diamond (Fd-3m) with As on 3.12% of the C sites (5.5×10²¹ cm⁻³), periodic array of neutral dopants, at the undoped r2SCAN lattice, site symmetry -43m | r²SCAN (remark: not checked against measurements) | avg. NN bond length at the As atom: 1.767 Å | deviation of the arsenic position from the ideal site: 0.00 Å | mean nearest-neighbour distance at the substitution site in the pristine host: 1.541 Å